Calculations on an In atom (bonded to 6 O; to 5 O without the defect; 2.61 Å from the defect) at an O vacancy (charge +2; the missing O was bonded to 2 In and 1 Ga; nearest metals In at 2.1 Å, Ga at 2.5 Å, In at 2.6 Å, In at 3.2 Å and In at 3.3 Å) in amorphous In-Ga oxide (In:Ga = 1:1) with r²SCAN (remark: not checked against measurements; a learned potential made the glass; includes a lasting rearrangement of the glass; without the cell's charged background, about 0.2 eV higher per unit of positive charge; with the core hole its sign may differ) yield a ΔEB(In 1s, initial state) with respect to the pristine-film In average of 0.06 eV and an initial-state In 1s core-level shift (CLS) from the same atom's binding energy in the pristine structure of 0.02 eV.
With HSE06 on r²SCAN+rVV10 geometries, we obtain for the 8-formula-unit cell of brookite TiO2 with 2 Te substituted for Ti (one special quasirandom structure, stress-free) (remark: the same calculation in r2SCAN+rVV10 missed its lab check; these methods wrongly put other TiO2 phases below rutile; the brookite cell's phonons weren't tested) an energy with the rutile phase taken as zero of -60.9 meV per formula unit.
With r²SCAN+rVV10, we obtain for polar Pca21 HfO2 containing 6.25 La atoms per 100 cation sites and 1.56 compensating vacancies per 100 O sites (dopants successively filling adjacent cation sheets normal to [001]) (stress: 0, cell: Hf30La2O63, polarization reversal path: lowest found without constraints, formula units switched: 32) a volume per cation at the transition state of 34.03 Å^3 and a calculated VBM–CBM gap (at the transition state) of 3.8 eV.
With r²SCAN+rVV10//rev-vdW-DF2, we obtain for cyclo[CH(SiCl)CHCHCHCH](ads) → cyclo[CH(Si)CHCHCHCH](ads) + Cl(ads) over Si-terminated Mo3Si (110) (remark: the same calculation in rev-vdW-DF2 missed its lab check) an intrinsic activation energy of the surface step, from the adsorbed reactant of 0.68 eV.
With transition-state theory on r²SCAN+rVV10, we obtain for the reaction O-H* + AlMe2(OiPr) → O-AlMe2* + iPrOH (AlMe2(OiPr) = isopropoxodimethylaluminium) at a full inhibitor layer of acetylacetone (enol) (bound by Hacac + OH* → C5H7O2* + H2O; 3.6 per nm²), less one molecule per cell, on non-crystalline Al2O3 with 7.2 surface OH groups per square nanometer (10 Pa gas pressure, 1.11 nm² cell) (remark: not checked against measurements; from a constrained structure, not a true saddle; one patch of a glass that a learned potential made; the slab has a lower form; with estimated vibrations) an Arrhenius activation energy Ea with the adsorbed state as initial state, T = 250 °C of 0.47 eV, a base-10 logarithm of the Arrhenius A factor for reaction from the adsorbed precursor state in s⁻¹ at 250 °C of 13.9, a lg(k/s⁻¹) for the reaction starting from the adsorbed state, 250 °C of 9.4 and a log10 of the probability of reaction per gas-surface collision at 250 °C of 0.0.
Calculations on the reaction Ti(NH3)Br4* → Ti(HBr)(NH2)Br3* on N/Ti-terminated TiN(100) with harmonic transition-state theory on r²SCAN+rVV10//rev-vdW-DF2 (remark: the same calculation in rev-vdW-DF2 missed its lab check on barriers; a bond is so stretched that an adsorbate may be little more than its pieces; further bonds break past the saddle) yield a log10(k_rev/s⁻¹) at 300 °C of 10.5.
With r²SCAN, we obtain for an O atom (bonded to 2 In and 1 Zn; to 2 In, 1 Ga and 1 Zn without the defect; 2.57 Å from the defect) at an O vacancy holding one H (charge +1; as H on metal; the missing O was bonded to 1 In, 1 Ga and 2 Zn; nearest metals Ga at 1.9 Å, Zn at 2.3 Å, Zn at 2.4 Å, In at 2.5 Å and Zn at 3.2 Å) in amorphous InGaZnO4 (remark: such values missed their lab check; a learned potential made the glass) a nuclear quadrupole coupling constant C_Q of ¹⁷O of 3.62 MHz and a quadrupolar asymmetry of 0.49.
With r²SCAN ΔSCF on r²SCAN+rVV10 geometries, we obtain for a Hf atom (in C6H20HfLaN3O2; bonded to O and 3 N) of the adsorbed product of the step La-O-H* + Hf(NMe2)4 → La-O-Hf(NMe2)3* + HNMe2 (earlier: LaCp3 binds at O-H and loses Cp as CpH, then H2O replaces the grafted group's Cp with OH, releasing CpH (twice)) on (101) face of alpha-cristobalite SiO2 carrying 4.9 hydroxyls per square nanometre as single silanols (surface coverage 0.61 nm⁻²) (remark: its lab check passed, but had no case like this; its calibration, in a metal, may not carry over; the product may have lower forms; less sure, as electrons probably drifted into a level that the hole pulls down; less sure for a transition metal in a compound) a BE(Hf 4f7/2) relative to E_vac of the surface prior to adsorption (single-line experimental calibration) of 20.61 eV.